Computed values

Q: What does PBE give for NiPd2PtSi4 in Pm?
A: The shortest distance from Pt to its first shell of neighbours is 2.464 Å and the longest distance from Pt to its first shell of neighbours is 2.914 Å.

Task: estimate the PBEsol result for Nb4MnC2S4 in P2/m (+3% uniaxial strain along [100], other dimensions held).
Answer: mean distance to the nearest neighbour 2.260 Å, shortest distance from C to its first shell of neighbours 2.193 Å and longest distance from C to its first shell of neighbours 2.263 Å

Task: estimate the PBE0@PBE result for ZnSnO3 in R3c (-3.6% biaxial strain in the (0001) plane).
Answer: computed smallest direct gap 3.662 eV
In experiments on unstrained ZnSnO3 (R3c), the band gap is 3.4 eV.

Q: What does r2SCAN give for NaSn3 in Pm-3m?
A: The volume is 26.0 Å³/atom.

Task: estimate the LDA result for pyrite-type magnesium ditelluride ((111) plane strained biaxially by +0.75%) (remark: without LO-TO splitting).
Answer: top optical phonon 235 cm-1

Q: What does LDA give for B2 CeMg in Pm-3m?
A: The computed band gap is 0.00 eV.
As measured, it has a band gap of 0 eV (CsCl type, a metal, no gap).

Q: What does PET-MAD-S 1.6 (machine-learned potential) give for Au4PF in P-43m?
A: The volume is 22.4 Å³/atom.

Task: estimate the PBE result for Mo4N3Nb2 in C2/m.
Answer: density 8.857 g/cm³, mean distance to the nearest neighbour 2.096 Å, lattice constant a 5.223 Å, lattice constant b 8.973 Å, lattice constant c 4.894 Å and β of the conventional cell 90.88 °